Relaxed structures from a DFT study of the La adatom on Si-terminated ThSi2-type LaSi2(101)

They can include metastable forms and reference structures, such as a clean host or a free molecule. Learned potentials proposed many of the starting structures, and made any amorphous part.

A slab (La41Si96), relaxed in r2SCAN with the first 56 atoms held:
137
Lattice="8.7528 -14.378 0 8.7528 14.378 0 0 0 26" pbc="T T F"
La 8.753 -7.786 6.5
La 2.188 -0.597 6.5
La 6.565 -0.597 6.5
La 10.941 -0.597 6.5
La 15.317 -0.597 6.5
La 4.376 6.592 6.5
La 8.753 6.592 6.5
La 13.129 6.592 6.5
Si 8.753 -12.826 7.187
Si 6.565 -5.637 7.187
Si 10.941 -5.637 7.187
Si 4.376 1.552 7.187
Si 8.753 1.552 7.187
Si 13.129 1.552 7.187
Si 6.565 8.741 7.187
Si 10.941 8.741 7.187
Si 8.753 -10.602 7.898
Si 2.188 -3.413 7.898
Si 6.565 -3.413 7.898
Si 10.941 -3.413 7.898
Si 15.317 -3.413 7.898
Si 4.376 3.776 7.898
Si 8.753 3.776 7.898
Si 13.129 3.776 7.898
Si 6.565 -9.565 8.229
Si 10.941 -9.565 8.229
Si 4.376 -2.375 8.229
Si 8.753 -2.376 8.229
Si 13.129 -2.376 8.229
Si 6.565 4.814 8.229
Si 10.941 4.814 8.229
Si 8.753 12.002 8.229
Si 6.565 -7.34 8.94
Si 10.941 -7.34 8.94
Si 4.376 -0.151 8.94
Si 8.753 -0.151 8.94
Si 13.129 -0.151 8.94
Si 6.565 7.038 8.94
Si 10.941 7.038 8.94
Si 8.753 14.227 8.94
La 4.376 -5.191 9.627
La 8.753 -5.191 9.627
La 13.129 -5.191 9.627
La 2.188 1.998 9.627
La 6.565 1.998 9.627
La 10.941 1.998 9.627
La 15.317 1.998 9.627
La 8.753 9.187 9.627
La 8.753 -9.118 10.669
La 2.188 -1.929 10.669
La 6.565 -1.929 10.669
La 10.941 -1.929 10.669
La 15.317 -1.929 10.669
La 4.376 5.26 10.669
La 8.753 5.26 10.669
La 13.129 5.26 10.669
Si 8.75 -14.117 11.303
Si 6.564 -6.897 11.306
Si 10.949 -6.901 11.32
Si 4.375 0.286 11.301
Si 8.751 0.295 11.303
Si 13.133 0.285 11.302
Si 6.555 7.469 11.327
Si 10.937 7.462 11.328
Si 8.75 -11.886 12.01
Si 13.124 2.514 12.046
Si 6.575 -4.679 12.056
Si 10.945 -4.685 12.062
Si 4.378 2.51 12.053
Si 8.757 2.524 12.061
Si 6.562 9.677 12.091
Si 10.943 9.688 12.062
Si 4.381 -3.692 12.408
Si 8.765 -3.684 12.385
Si 13.13 -3.719 12.432
Si 2.191 3.473 12.381
Si 6.567 3.509 12.422
Si 10.938 3.527 12.416
Si 15.312 3.482 12.384
Si 8.753 10.669 12.428
Si 6.57 -8.675 13.034
Si 10.923 -8.685 13.024
Si 4.369 -1.467 13.037
Si 8.756 -1.458 13.033
Si 13.144 -1.475 13.035
Si 6.568 5.729 13.063
Si 10.973 5.742 13.128
Si 8.752 12.894 13.053
La 4.427 -6.477 13.646
La 8.738 -6.483 13.642
La 2.186 0.671 13.617
La 6.562 0.698 13.619
La 10.949 0.697 13.61
La 15.316 0.674 13.621
La 8.77 7.877 13.675
La 13.077 -6.547 13.751
La 8.738 -10.487 14.753
La 2.216 -3.208 14.948
La 6.582 -3.122 14.866
La 10.959 -3.114 14.877
La 4.346 3.997 14.897
La 8.785 4.029 14.933
La 13.098 3.988 14.876
La 15.305 -3.203 14.965
Si 6.638 -8.301 15.409
Si 10.781 -8.257 15.381
Si 4.372 -1.067 15.469
Si 13.142 -1.056 15.472
Si 8.765 -1.044 15.456
Si 6.557 6.093 15.483
Si 8.759 13.27 15.484
Si 10.915 6.131 15.643
Si 8.749 -13.226 15.91
Si 10.789 -5.957 15.899
Si 4.375 1.193 15.905
Si 8.746 1.212 15.891
Si 13.139 1.2 15.906
Si 6.727 -6.019 16.009
Si 6.51 8.341 15.98
Si 10.914 8.381 16.088
Si 8.779 -4.872 16.513
Si 13.231 6.714 16.527
Si 4.46 -5.167 16.561
Si 13.048 -5.17 16.616
Si 6.572 -0.431 16.637
Si 10.948 -0.414 16.642
Si 2.173 1.978 16.585
Si 6.559 1.968 16.633
Si 10.943 1.988 16.588
Si 15.334 1.967 16.621
Si 8.663 9.179 16.612
Si 2.194 -0.434 16.652
Si 15.328 -0.438 16.654
Si 8.602 6.76 16.698
Si 12.267 -7.4 17.149
La 8.77 -7.568 17.619
Si 5.719 -6.452 18.184

A slab (La41Si96), relaxed in r2SCAN with the first 56 atoms held:
137
Lattice="8.7528 -14.378 0 8.7528 14.378 0 0 0 26" pbc="T T F"
La 8.753 -7.786 6.5
La 2.188 -0.597 6.5
La 6.565 -0.597 6.5
La 10.941 -0.597 6.5
La 15.317 -0.597 6.5
La 4.376 6.592 6.5
La 8.753 6.592 6.5
La 13.129 6.592 6.5
Si 8.753 -12.826 7.187
Si 6.565 -5.637 7.187
Si 10.941 -5.637 7.187
Si 4.376 1.552 7.187
Si 8.753 1.552 7.187
Si 13.129 1.552 7.187
Si 6.565 8.741 7.187
Si 10.941 8.741 7.187
Si 8.753 -10.602 7.898
Si 2.188 -3.413 7.898
Si 6.565 -3.413 7.898
Si 10.941 -3.413 7.898
Si 15.317 -3.413 7.898
Si 4.376 3.776 7.898
Si 8.753 3.776 7.898
Si 13.129 3.776 7.898
Si 6.565 -9.565 8.229
Si 10.941 -9.565 8.229
Si 4.376 -2.375 8.229
Si 8.753 -2.376 8.229
Si 13.129 -2.376 8.229
Si 6.565 4.814 8.229
Si 10.941 4.814 8.229
Si 8.753 12.002 8.229
Si 6.565 -7.34 8.94
Si 10.941 -7.34 8.94
Si 4.376 -0.151 8.94
Si 8.753 -0.151 8.94
Si 13.129 -0.151 8.94
Si 6.565 7.038 8.94
Si 10.941 7.038 8.94
Si 8.753 14.227 8.94
La 4.376 -5.191 9.627
La 8.753 -5.191 9.627
La 13.129 -5.191 9.627
La 2.188 1.998 9.627
La 6.565 1.998 9.627
La 10.941 1.998 9.627
La 15.317 1.998 9.627
La 8.753 9.187 9.627
La 8.753 -9.118 10.669
La 2.188 -1.929 10.669
La 6.565 -1.929 10.669
La 10.941 -1.929 10.669
La 15.317 -1.929 10.669
La 4.376 5.26 10.669
La 8.753 5.26 10.669
La 13.129 5.26 10.669
Si 8.756 -14.107 11.306
Si 6.558 -6.909 11.314
Si 10.944 -6.917 11.325
Si 4.375 0.285 11.305
Si 8.752 0.281 11.306
Si 13.132 0.279 11.303
Si 6.563 7.468 11.318
Si 10.945 7.468 11.319
Si 8.752 -11.873 12.022
Si 10.941 -4.691 12.049
Si 6.561 -4.687 12.058
Si 4.382 2.51 12.055
Si 8.754 2.51 12.056
Si 13.127 2.504 12.051
Si 6.555 9.689 12.067
Si 10.945 9.687 12.07
Si 4.375 -3.7 12.421
Si 8.758 -3.702 12.391
Si 13.122 -3.698 12.424
Si 2.196 3.498 12.393
Si 6.57 3.503 12.418
Si 10.944 3.501 12.417
Si 15.308 3.492 12.385
Si 8.75 10.67 12.431
Si 4.368 -1.467 13.04
Si 8.756 12.899 13.047
Si 6.564 -8.671 13.063
Si 10.929 -8.676 13.083
Si 8.758 -1.482 13.055
Si 13.132 -1.468 13.051
Si 6.564 5.725 13.073
Si 10.949 5.723 13.072
La 8.739 -6.503 13.641
La 2.193 0.678 13.627
La 6.565 0.682 13.623
La 10.941 0.682 13.626
La 15.314 0.675 13.62
La 4.417 -6.508 13.684
La 13.1 -6.504 13.672
La 8.749 7.866 13.663
La 8.73 -10.467 14.764
La 2.197 -3.196 14.949
La 6.544 -3.164 14.891
La 4.419 3.986 14.91
La 8.768 4.02 14.934
La 13.133 4.002 14.915
La 10.97 -3.161 14.967
La 15.299 -3.196 14.951
Si 6.607 -8.274 15.49
Si 10.935 -8.337 15.502
Si 4.37 -1.076 15.48
Si 8.747 -1.075 15.477
Si 13.146 -1.059 15.495
Si 6.582 6.109 15.529
Si 10.978 6.107 15.519
Si 8.751 13.285 15.479
Si 10.847 -6.033 15.837
Si 8.763 -13.21 15.906
Si 4.375 1.182 15.913
Si 8.75 1.191 15.887
Si 13.131 1.198 15.92
Si 6.559 8.371 15.954
Si 10.94 8.366 15.953
Si 6.667 -6.025 16.1
Si 8.769 -4.882 16.327
Si 13.091 -5.216 16.613
Si 2.184 1.96 16.635
Si 6.566 1.96 16.623
Si 10.932 1.967 16.622
Si 15.338 1.987 16.581
Si 4.39 -5.246 16.651
Si 2.188 -0.445 16.654
Si 6.563 -0.443 16.65
Si 10.94 -0.431 16.65
Si 15.332 -0.422 16.657
Si 4.437 6.746 16.678
Si 8.828 6.741 16.675
Si 13.189 6.719 16.669
Si 8.761 9.143 16.653
La 8.835 -7.582 17.595
Si 10.5 -5.101 17.968

A slab (La41Si96), relaxed in r2SCAN with the first 56 atoms held:
137
Lattice="8.7528 -14.378 0 8.7528 14.378 0 0 0 26" pbc="T T F"
La 8.753 -7.786 6.5
La 2.188 -0.597 6.5
La 6.565 -0.597 6.5
La 10.941 -0.597 6.5
La 15.317 -0.597 6.5
La 4.376 6.592 6.5
La 8.753 6.592 6.5
La 13.129 6.592 6.5
Si 8.753 -12.826 7.187
Si 6.565 -5.637 7.187
Si 10.941 -5.637 7.187
Si 4.376 1.552 7.187
Si 8.753 1.552 7.187
Si 13.129 1.552 7.187
Si 6.565 8.741 7.187
Si 10.941 8.741 7.187
Si 8.753 -10.602 7.898
Si 2.188 -3.413 7.898
Si 6.565 -3.413 7.898
Si 10.941 -3.413 7.898
Si 15.317 -3.413 7.898
Si 4.376 3.776 7.898
Si 8.753 3.776 7.898
Si 13.129 3.776 7.898
Si 6.565 -9.565 8.229
Si 10.941 -9.565 8.229
Si 4.376 -2.375 8.229
Si 8.753 -2.376 8.229
Si 13.129 -2.376 8.229
Si 6.565 4.814 8.229
Si 10.941 4.814 8.229
Si 8.753 12.002 8.229
Si 6.565 -7.34 8.94
Si 10.941 -7.34 8.94
Si 4.376 -0.151 8.94
Si 8.753 -0.151 8.94
Si 13.129 -0.151 8.94
Si 6.565 7.038 8.94
Si 10.941 7.038 8.94
Si 8.753 14.227 8.94
La 4.376 -5.191 9.627
La 8.753 -5.191 9.627
La 13.129 -5.191 9.627
La 2.188 1.998 9.627
La 6.565 1.998 9.627
La 10.941 1.998 9.627
La 15.317 1.998 9.627
La 8.753 9.187 9.627
La 8.753 -9.118 10.669
La 2.188 -1.929 10.669
La 6.565 -1.929 10.669
La 10.941 -1.929 10.669
La 15.317 -1.929 10.669
La 4.376 5.26 10.669
La 8.753 5.26 10.669
La 13.129 5.26 10.669
Si 8.753 -14.109 11.303
Si 6.57 -6.93 11.297
Si 10.936 -6.898 11.323
Si 4.378 0.284 11.302
Si 8.75 0.289 11.305
Si 13.129 0.285 11.303
Si 6.556 7.472 11.322
Si 10.934 7.458 11.326
Si 8.742 -11.873 12.015
Si 13.132 2.521 12.046
Si 6.57 -4.719 12.092
Si 10.928 -4.69 12.078
Si 4.382 2.51 12.051
Si 8.759 2.52 12.056
Si 6.563 9.685 12.081
Si 10.958 9.677 12.082
Si 4.389 -3.696 12.398
Si 8.748 -3.701 12.411
Si 13.124 -3.715 12.428
Si 2.189 3.48 12.387
Si 6.572 3.505 12.422
Si 10.945 3.521 12.415
Si 15.308 3.517 12.392
Si 8.758 10.679 12.422
Si 10.927 -8.675 13.019
Si 4.381 -1.474 13.046
Si 8.744 -1.472 13.044
Si 13.141 -1.472 13.038
Si 8.752 12.904 13.049
Si 6.581 -8.648 13.092
Si 6.571 5.728 13.053
Si 10.96 5.73 13.123
La 4.425 -6.513 13.632
La 2.192 0.681 13.616
La 6.565 0.694 13.624
La 10.942 0.694 13.61
La 15.316 0.689 13.61
La 8.703 -6.513 13.739
La 13.1 -6.536 13.732
La 8.754 7.881 13.658
La 8.73 -10.449 14.763
La 2.223 -3.176 14.933
La 10.956 -3.104 14.902
La 4.37 4.012 14.897
La 8.801 4.035 14.936
La 13.133 4.028 14.864
La 6.552 -3.18 14.956
La 15.304 -3.181 14.951
Si 10.845 -8.252 15.366
Si 4.38 -1.05 15.47
Si 8.744 -1.047 15.462
Si 13.139 -1.039 15.472
Si 6.592 6.105 15.479
Si 8.754 13.297 15.48
Si 10.933 6.156 15.646
Si 6.655 -8.308 15.745
Si 8.745 -13.196 15.894
Si 10.843 -5.95 15.89
Si 4.381 1.21 15.903
Si 8.75 1.214 15.887
Si 13.135 1.225 15.881
Si 6.554 8.355 15.956
Si 10.892 8.424 16.084
Si 6.743 -6.011 16.338
Si 4.383 -5.06 16.384
Si 13.117 -5.152 16.598
Si 8.845 -4.878 16.568
Si 10.927 -0.405 16.644
Si 15.32 -0.411 16.642
Si 2.176 1.988 16.587
Si 6.566 1.976 16.639
Si 10.942 1.993 16.595
Si 15.324 1.996 16.598
Si 13.12 6.908 16.589
Si 8.686 9.217 16.617
Si 2.195 -0.419 16.65
Si 6.565 -0.424 16.651
Si 8.629 6.791 16.717
Si 12.375 -7.39 17.091
La 9.049 -7.582 17.748
Si 6.149 -7.654 18.103

A slab (La41Si96), relaxed in r2SCAN with the first 56 atoms held:
137
Lattice="8.7528 -14.378 0 8.7528 14.378 0 0 0 26" pbc="T T F"
La 8.753 -7.786 6.5
La 2.188 -0.597 6.5
La 6.565 -0.597 6.5
La 10.941 -0.597 6.5
La 15.317 -0.597 6.5
La 4.376 6.592 6.5
La 8.753 6.592 6.5
La 13.129 6.592 6.5
Si 8.753 -12.826 7.187
Si 6.565 -5.637 7.187
Si 10.941 -5.637 7.187
Si 4.376 1.552 7.187
Si 8.753 1.552 7.187
Si 13.129 1.552 7.187
Si 6.565 8.741 7.187
Si 10.941 8.741 7.187
Si 8.753 -10.602 7.898
Si 2.188 -3.413 7.898
Si 6.565 -3.413 7.898
Si 10.941 -3.413 7.898
Si 15.317 -3.413 7.898
Si 4.376 3.776 7.898
Si 8.753 3.776 7.898
Si 13.129 3.776 7.898
Si 6.565 -9.565 8.229
Si 10.941 -9.565 8.229
Si 4.376 -2.375 8.229
Si 8.753 -2.376 8.229
Si 13.129 -2.376 8.229
Si 6.565 4.814 8.229
Si 10.941 4.814 8.229
Si 8.753 12.002 8.229
Si 6.565 -7.34 8.94
Si 10.941 -7.34 8.94
Si 4.376 -0.151 8.94
Si 8.753 -0.151 8.94
Si 13.129 -0.151 8.94
Si 6.565 7.038 8.94
Si 10.941 7.038 8.94
Si 8.753 14.227 8.94
La 4.376 -5.191 9.627
La 8.753 -5.191 9.627
La 13.129 -5.191 9.627
La 2.188 1.998 9.627
La 6.565 1.998 9.627
La 10.941 1.998 9.627
La 15.317 1.998 9.627
La 8.753 9.187 9.627
La 8.753 -9.118 10.669
La 2.188 -1.929 10.669
La 6.565 -1.929 10.669
La 10.941 -1.929 10.669
La 15.317 -1.929 10.669
La 4.376 5.26 10.669
La 8.753 5.26 10.669
La 13.129 5.26 10.669
Si 8.747 -14.107 11.321
Si 6.566 -6.906 11.307
Si 10.94 -6.902 11.309
Si 4.376 0.291 11.303
Si 8.76 0.272 11.321
Si 13.129 0.282 11.318
Si 6.566 7.476 11.309
Si 10.939 7.471 11.307
Si 4.377 2.514 12.049
Si 8.744 -11.878 12.061
Si 6.568 -4.677 12.051
Si 10.941 -4.677 12.066
Si 8.763 2.5 12.061
Si 13.13 2.499 12.067
Si 6.564 9.701 12.066
Si 10.936 9.701 12.05
Si 4.376 -3.707 12.399
Si 8.757 -3.682 12.42
Si 13.129 -3.692 12.428
Si 2.183 3.498 12.405
Si 6.571 3.498 12.405
Si 10.947 3.492 12.424
Si 15.313 3.492 12.424
Si 8.747 10.695 12.421
Si 6.565 -8.658 13.047
Si 10.932 -8.658 13.046
Si 4.376 -1.478 12.999
Si 6.574 5.719 13.046
Si 10.941 5.72 13.047
Si 8.739 -1.47 13.11
Si 13.129 -1.468 13.065
Si 8.766 12.908 13.111
La 4.375 -6.508 13.627
La 8.751 -6.504 13.633
La 13.129 -6.508 13.636
La 2.191 0.701 13.644
La 6.563 0.701 13.644
La 8.753 7.874 13.633
La 10.92 0.684 13.665
La 15.339 0.683 13.665
La 8.736 -10.381 14.919
La 2.189 -3.2 14.877
La 6.562 -3.2 14.878
La 10.927 -3.177 14.944
La 15.329 -3.176 14.946
La 8.773 3.997 14.92
La 13.132 3.998 14.945
La 4.378 4.059 14.867
Si 6.563 -8.265 15.481
Si 10.924 -8.275 15.486
Si 4.374 -1.096 15.461
Si 13.129 -1.09 15.493
Si 6.587 6.102 15.485
Si 10.95 6.112 15.482
Si 8.763 -1.069 15.609
Si 8.742 13.309 15.611
Si 4.377 1.202 15.725
Si 6.565 -6.003 15.913
Si 10.939 -6.011 15.911
Si 13.129 1.176 15.907
Si 6.565 8.366 15.911
Si 10.938 8.374 15.913
Si 8.744 -13.188 16.05
Si 8.76 1.189 16.05
Si 4.377 -5.215 16.61
Si 8.753 -5.232 16.634
Si 2.253 -0.455 16.606
Si 6.492 -0.456 16.605
Si 10.976 1.976 16.633
Si 15.281 1.978 16.631
Si 4.385 6.728 16.64
Si 8.753 9.145 16.634
Si 8.753 -7.636 16.657
Si 13.13 -5.252 16.654
Si 10.994 -0.428 16.677
Si 15.26 -0.426 16.677
Si 2.266 1.951 16.664
Si 6.487 1.951 16.664
Si 8.769 6.741 16.655
Si 13.138 6.758 16.661
La 4.374 0.645 18.492

A slab (La41Si96), relaxed in r2SCAN with the first 56 atoms held:
137
Lattice="8.7528 -14.378 0 8.7528 14.378 0 0 0 26" pbc="T T F"
La 8.753 -7.786 6.5
La 2.188 -0.597 6.5
La 6.565 -0.597 6.5
La 10.941 -0.597 6.5
La 15.317 -0.597 6.5
La 4.376 6.592 6.5
La 8.753 6.592 6.5
La 13.129 6.592 6.5
Si 8.753 -12.826 7.187
Si 6.565 -5.637 7.187
Si 10.941 -5.637 7.187
Si 4.376 1.552 7.187
Si 8.753 1.552 7.187
Si 13.129 1.552 7.187
Si 6.565 8.741 7.187
Si 10.941 8.741 7.187
Si 8.753 -10.602 7.898
Si 2.188 -3.413 7.898
Si 6.565 -3.413 7.898
Si 10.941 -3.413 7.898
Si 15.317 -3.413 7.898
Si 4.376 3.776 7.898
Si 8.753 3.776 7.898
Si 13.129 3.776 7.898
Si 6.565 -9.565 8.229
Si 10.941 -9.565 8.229
Si 4.376 -2.375 8.229
Si 8.753 -2.376 8.229
Si 13.129 -2.376 8.229
Si 6.565 4.814 8.229
Si 10.941 4.814 8.229
Si 8.753 12.002 8.229
Si 6.565 -7.34 8.94
Si 10.941 -7.34 8.94
Si 4.376 -0.151 8.94
Si 8.753 -0.151 8.94
Si 13.129 -0.151 8.94
Si 6.565 7.038 8.94
Si 10.941 7.038 8.94
Si 8.753 14.227 8.94
La 4.376 -5.191 9.627
La 8.753 -5.191 9.627
La 13.129 -5.191 9.627
La 2.188 1.998 9.627
La 6.565 1.998 9.627
La 10.941 1.998 9.627
La 15.317 1.998 9.627
La 8.753 9.187 9.627
La 8.753 -9.118 10.669
La 2.188 -1.929 10.669
La 6.565 -1.929 10.669
La 10.941 -1.929 10.669
La 15.317 -1.929 10.669
La 4.376 5.26 10.669
La 8.753 5.26 10.669
La 13.129 5.26 10.669
Si 8.748 -14.13 11.315
Si 6.558 -6.896 11.31
Si 10.947 -6.883 11.294
Si 4.384 0.277 11.317
Si 8.749 0.284 11.308
Si 13.134 0.278 11.313
Si 6.554 7.478 11.323
Si 10.951 7.483 11.32
Si 8.739 -11.899 11.966
Si 4.396 2.502 12.043
Si 13.114 2.506 12.046
Si 6.556 -4.685 12.085
Si 10.941 -4.686 12.082
Si 8.757 2.515 12.053
Si 6.572 9.696 12.091
Si 10.943 9.71 12.08
Si 2.212 3.465 12.341
Si 4.375 -3.675 12.442
Si 8.75 -3.703 12.393
Si 13.136 -3.715 12.431
Si 6.578 3.512 12.428
Si 10.939 3.512 12.417
Si 15.279 3.497 12.363
Si 8.754 10.717 12.443
Si 10.959 -8.68 12.934
Si 6.545 -8.659 13.023
Si 8.738 -1.482 13.049
Si 6.575 5.739 13.049
Si 4.37 -1.452 13.086
Si 13.149 -1.483 13.054
Si 10.95 5.743 13.058
Si 8.744 12.94 13.128
La 2.169 0.703 13.637
La 10.935 0.674 13.62
La 8.762 7.891 13.635
La 4.413 -6.497 13.682
La 8.741 -6.499 13.657
La 13.097 -6.528 13.728
La 6.573 0.707 13.657
La 15.321 0.728 13.675
La 8.754 -10.401 14.59
La 4.385 4.046 14.837
La 10.938 -3.178 14.921
La 8.811 4.031 14.897
La 13.078 4.025 14.91
La 2.163 -3.16 14.965
La 6.564 -3.186 14.958
La 15.357 -3.158 14.977
Si 10.85 -8.268 15.252
Si 6.583 -8.302 15.46
Si 8.769 -1.1 15.47
Si 13.105 -1.112 15.473
Si 4.383 -1.038 15.517
Si 6.632 6.111 15.481
Si 10.941 6.152 15.523
Si 8.737 13.422 15.598
Si 13.07 1.163 15.84
Si 8.763 1.175 15.867
Si 10.798 -6.037 15.955
Si 4.558 1.25 15.952
Si 6.534 8.362 15.966
Si 10.955 8.406 16.004
Si 8.578 -12.989 16.05
Si 6.711 -6.092 16.098
Si 2.355 1.883 16.526
Si 8.72 9.21 16.541
Si 8.758 -5.032 16.577
Si 10.938 -0.479 16.634
Si 4.45 -5.256 16.659
Si 13.054 -5.24 16.655
Si 2.221 -0.487 16.656
Si 6.641 -0.499 16.668
Si 15.227 -0.423 16.7
Si 10.924 1.92 16.673
Si 13.174 6.721 16.675
Si 8.728 6.79 16.669
Si 15.094 1.976 16.778
Si 6.69 1.888 16.86
Si 12.393 -7.55 17.01
La 8.937 -8.005 17.515
Si 9.429 -11.311 17.596

A slab (La41Si96), relaxed in r2SCAN with the first 56 atoms held:
137
Lattice="8.7528 -14.378 0 8.7528 14.378 0 0 0 26" pbc="T T F"
La 8.753 -7.786 6.5
La 2.188 -0.597 6.5
La 6.565 -0.597 6.5
La 10.941 -0.597 6.5
La 15.317 -0.597 6.5
La 4.376 6.592 6.5
La 8.753 6.592 6.5
La 13.129 6.592 6.5
Si 8.753 -12.826 7.187
Si 6.565 -5.637 7.187
Si 10.941 -5.637 7.187
Si 4.376 1.552 7.187
Si 8.753 1.552 7.187
Si 13.129 1.552 7.187
Si 6.565 8.741 7.187
Si 10.941 8.741 7.187
Si 8.753 -10.602 7.898
Si 2.188 -3.413 7.898
Si 6.565 -3.413 7.898
Si 10.941 -3.413 7.898
Si 15.317 -3.413 7.898
Si 4.376 3.776 7.898
Si 8.753 3.776 7.898
Si 13.129 3.776 7.898
Si 6.565 -9.565 8.229
Si 10.941 -9.565 8.229
Si 4.376 -2.375 8.229
Si 8.753 -2.376 8.229
Si 13.129 -2.376 8.229
Si 6.565 4.814 8.229
Si 10.941 4.814 8.229
Si 8.753 12.002 8.229
Si 6.565 -7.34 8.94
Si 10.941 -7.34 8.94
Si 4.376 -0.151 8.94
Si 8.753 -0.151 8.94
Si 13.129 -0.151 8.94
Si 6.565 7.038 8.94
Si 10.941 7.038 8.94
Si 8.753 14.227 8.94
La 4.376 -5.191 9.627
La 8.753 -5.191 9.627
La 13.129 -5.191 9.627
La 2.188 1.998 9.627
La 6.565 1.998 9.627
La 10.941 1.998 9.627
La 15.317 1.998 9.627
La 8.753 9.187 9.627
La 8.753 -9.118 10.669
La 2.188 -1.929 10.669
La 6.565 -1.929 10.669
La 10.941 -1.929 10.669
La 15.317 -1.929 10.669
La 4.376 5.26 10.669
La 8.753 5.26 10.669
La 13.129 5.26 10.669
Si 8.751 -14.096 11.307
Si 6.558 -6.918 11.321
Si 10.941 -6.898 11.304
Si 4.378 0.282 11.307
Si 8.752 0.286 11.309
Si 13.13 0.286 11.309
Si 6.571 7.46 11.321
Si 10.941 7.471 11.318
Si 8.748 -11.866 12.05
Si 10.941 -4.676 12.05
Si 4.381 2.512 12.05
Si 6.555 -4.69 12.062
Si 8.753 2.512 12.065
Si 13.129 2.512 12.065
Si 6.574 9.688 12.061
Si 10.941 9.688 12.068
Si 4.371 -3.697 12.424
Si 8.747 -3.691 12.405
Si 13.135 -3.691 12.405
Si 2.188 3.482 12.399
Si 6.569 3.506 12.421
Si 10.941 3.496 12.429
Si 15.312 3.506 12.421
Si 8.758 10.681 12.424
Si 10.941 -8.667 12.999
Si 4.376 -1.469 13.047
Si 8.743 -1.47 13.046
Si 13.139 -1.47 13.046
Si 8.753 12.909 13.048
Si 6.579 -8.659 13.109
Si 6.55 5.719 13.109
Si 10.941 5.721 13.065
La 8.755 -6.488 13.645
La 13.127 -6.488 13.645
La 2.188 0.681 13.627
La 6.564 0.685 13.633
La 10.941 0.681 13.636
La 15.318 0.685 13.633
La 4.398 -6.506 13.664
La 8.732 7.872 13.664
La 8.754 -10.389 14.876
La 2.188 -3.193 14.945
La 6.544 -3.193 14.921
La 15.338 -3.193 14.921
La 10.941 -3.131 14.868
La 4.375 3.989 14.876
La 8.738 4.014 14.945
La 13.143 4.014 14.945
Si 10.941 -8.286 15.461
Si 4.37 -1.076 15.481
Si 8.733 -1.088 15.484
Si 13.149 -1.087 15.484
Si 10.941 6.099 15.493
Si 8.759 13.302 15.481
Si 6.555 -8.257 15.61
Si 6.574 6.121 15.61
Si 10.941 -5.987 15.725
Si 8.751 -13.192 15.913
Si 4.378 1.186 15.913
Si 8.753 1.177 15.911
Si 13.129 1.177 15.911
Si 10.94 8.364 15.908
Si 6.557 -6 16.053
Si 6.572 8.378 16.052
Si 8.823 -7.644 16.606
Si 4.34 -5.21 16.624
Si 10.941 -0.465 16.64
Si 2.188 1.976 16.608
Si 6.566 1.956 16.635
Si 15.316 1.956 16.636
Si 4.306 6.735 16.606
Si 8.788 9.169 16.625
Si 8.831 -5.238 16.664
Si 13.051 -5.237 16.664
Si 2.189 -0.43 16.662
Si 6.557 -0.449 16.655
Si 15.325 -0.449 16.655
Si 10.941 1.932 16.661
Si 8.806 6.764 16.677
Si 13.074 6.764 16.677
La 10.941 -6.54 18.493
